Compound  Symmetry  Functional  E_form [eV/atom]
Sc₂Mn₃Cu₉Sb₇  P-6  DFT-r2SCAN  -0.15